r2SCAN+D4 predicts that BiAuBr6 [C2/c, monoclinic] has a density of 5.31 g/cm³ and an energy above competing phases of 32 meV/atom. r2SCAN meta-GGA gives PtAs [P6_3/mmc, hexagonal] a density of 12.61 g/cm³, a cohesive energy of 4.53 eV/atom and a states at Fermi level of 0.484 per eV per atom. r2SCAN meta-GGA predicts that Zn3PF3 [Pm-3m, cubic] has a density of 4.89 g/cm³, an energy above competing phases of 184 meV/atom and a cohesive energy of 3.07 eV/atom. rev-vdW-DF2 predicts that AuGaCl4 [I4/mcm, tetragonal] has a density of 4.32 g/cm³ and an energy above competing phases of 310 meV/atom. r2SCAN meta-GGA predicts that Ta3SbS6 [Cm, monoclinic] has a density of 6.98 g/cm³, an energy above competing phases of 65 meV/atom and a cohesive energy of 5.43 eV/atom. DFT-LDA predicts that LaSiBr [P-3m1, trigonal] has a density of 5.26 g/cm³ and a states at Fermi level of 0.29 per eV per atom. r2SCAN+D4 predicts that NbNS [Pmmn, orthorhombic] has a density of 4.41 g/cm³. r2SCAN meta-GGA gives MgIn2S4 [P4_122, tetragonal] a density of 4.07 g/cm³, an energy above competing phases of -7 meV/atom and a cohesive energy of 3.66 eV/atom. Experimentally, MgIn2S4 (spinel, Fd-3m) has a density of 4.132 g/cm³ (X-ray density). DFT-LDA predicts that Tl6Si2O7 [R-3, rhombohedral] has a density of 7.45 g/cm³. r2SCAN meta-GGA gives SrNiSn2 [Cmcm] a density of 6.54 g/cm³, an energy above competing phases of -13 meV/atom, a cohesive energy of 3.76 eV/atom and a states at Fermi level of 0.48 per eV per atom. r2SCAN meta-GGA predicts that Pd6SnPo2 [I4mm, tetragonal] has a density of 10.99 g/cm³, an energy above competing phases of 4 meV/atom, a cohesive energy of 3.93 eV/atom and a states at Fermi level of 0.40 per eV per atom. r2SCAN meta-GGA gives Rb2CuInH4 [Amm2] a density of 3.37 g/cm³, an energy above competing phases of 256 meV/atom, a cohesive energy of 2.10 eV/atom and a states at Fermi level of 0.17 per eV per atom. DFT (PBEsol) predicts that MgCdAs [F-43m, cubic] has a density of 5.04 g/cm³ and a states at Fermi level of 0.71 per eV per atom. r2SCAN meta-GGA predicts that TbHgPb [P63mc] has a density of 11.86 g/cm³, an energy above competing phases of 127 meV/atom and a states at Fermi level of 0.37 per eV per atom. r2SCAN meta-GGA gives KTlSe [P21/m] a density of 5.11 g/cm³ and a cohesive energy of 2.72 eV/atom. vdW-DF-cx predicts that AlGeSe [R-3m, rhombohedral] has a density of 4.08 g/cm³. r2SCAN+rVV10 predicts that KP [P2_12_12_1, orthorhombic] has a density of 2.14 g/cm³, an energy above competing phases of -10 meV/atom and a cohesive energy of 2.80 eV/atom. r2SCAN meta-GGA predicts that InGeP [Imm2] has a density of 4.88 g/cm³ and a cohesive energy of 3.41 eV/atom. r2SCAN meta-GGA predicts that Li3PdH3 [P4/mmm, tetragonal] has a density of 3.30 g/cm³, an energy above competing phases of 8 meV/atom, a cohesive energy of 2.72 eV/atom and a states at Fermi level of 0.05 per eV per atom. r2SCAN+rVV10 predicts that MgPdTe [F-43m, cubic] has a density of 6.75 g/cm³, an energy above competing phases of 28 meV/atom, a cohesive energy of 3.66 eV/atom and a states at Fermi level of 0.03 per eV per atom. r2SCAN meta-GGA gives Cu2OF2 [C2/c, monoclinic] a density of 5.42 g/cm³, an energy above competing phases of -8 meV/atom and a cohesive energy of 3.89 eV/atom. r2SCAN+rVV10 predicts that LaYON [R3m, rhombohedral] has a density of 6.81 g/cm³, an energy above competing phases of 40 meV/atom, a cohesive energy of 6.61 eV/atom and a states at Fermi level of 0.29 per eV per atom. r2SCAN meta-GGA predicts that LaB3C3 [Pmma, orthorhombic] has a density of 4.16 g/cm³, an energy above competing phases of 138 meV/atom, a cohesive energy of 6.76 eV/atom and a states at Fermi level of 0.07 per eV per atom. DFT (PBEsol) gives Sr4Al4Si4H3 [P3m1, trigonal] a density of 3.26 g/cm³ and a states at Fermi level of 0.10 per eV per atom. r2SCAN+rVV10 gives Al2WO6 [P-31m] a density of 6.66 g/cm³, an energy above competing phases of 18 meV/atom and a cohesive energy of 6.55 eV/atom. r2SCAN meta-GGA predicts that LiN [Immm, orthorhombic] has a density of 1.93 g/cm³ and a states at Fermi level of 0.332 per eV per atom. r2SCAN meta-GGA predicts that RbLuO2 [R-3m, rhombohedral] has a density of 7.47 g/cm³, an energy above competing phases of -98 meV/atom and a cohesive energy of 5.64 eV/atom. When it is measured, the density is 7.6 g/cm³. r2SCAN meta-GGA gives Li2SiSeS4 [Pnma, orthorhombic] a density of 2.27 g/cm³ and a cohesive energy of 3.57 eV/atom. r2SCAN meta-GGA gives RbThTeF3 [P3m1, trigonal] a density of 6.39 g/cm³, an energy above competing phases of 42 meV/atom and a cohesive energy of 5.23 eV/atom. r2SCAN+rVV10 gives Pb2(BO3)F [P321] a density of 7.74 g/cm³, an energy above competing phases of 48 meV/atom and a cohesive energy of 5.17 eV/atom. r2SCAN+rVV10 gives RbInSn2F6 [Fm-3m] a density of 4.58 g/cm³, an energy above competing phases of 258 meV/atom and a cohesive energy of 3.84 eV/atom. DFT-LDA gives Li2S [Fm-3m, cubic] a density of 1.77 g/cm³. Measurements on it find a density of 1.63 g/cm³ (fluorite, X-ray).